DFT results

When HfS6TiZr in Cm is calculated with HSE06+D3, the average interlayer spacing is 5.963 angstrom.
We ran r2SCAN+D3(BJ) on S10Sn3V2 in C2/m and found that its average interlayer spacing is 5.813 angstrom.
When HfS2SnTe2 in P2/m is calculated with r2SCAN+D3(BJ), the average interlayer spacing is 6.536 angstrom.
When MnPt2Se6 in C2/m is calculated with r2SCAN+rVV10, the average interlayer spacing is 5.855 angstrom.